Simulation summary

Q: What does DFT (r2SCAN) give for trigonal AgZnGaF6 (P-31c, no. 163)?
A: The electronic part of the relative permittivity (εel) is 2.34, the ε_ion is 3.86, the refraction index is 1.53, the birefringence is 0.028, the normal-incidence reflectivity from ε∞ is 0.044 and the electronic part of the polarisability (αel) is 9.01 Å³ per formula unit.

Task: estimate the r2SCAN+rVV10 result for MgGaAlTe2Se2 (P1).
Answer: square root of the a-axis mean-square displacement of Al at 298 K 0.120 angstrom, root-mean-square displacement of aluminum atoms along b at 298 K 0.119 angstrom, root-mean-square displacement of aluminum along the c axis at 298 K 0.110 angstrom, square root of the a-axis mean-square displacement of Te at 298 K 0.116 angstrom, root-mean-square displacement of tellurium atoms along b at 298 K 0.112 angstrom and root-mean-square displacement of tellurium along the c axis at 298 K 0.118 angstrom